{"formula": "layered hexagonal (held flat) Al0.67Sc0.33N with Ca on 8.33% of the cation sites and Si on 8.33% of the cation sites", "case": "stress-free, one quasi-random Al24Sc16Si4Ca4N48 cell", "xc": "r²SCAN+rVV10", "effective coordination number around Ca": 4.9, "d_mean(Ca), bond length [Å]": 2.280, "effective coordination number around N": 4.2, "d_mean(N), bond length [Å]": 2.007}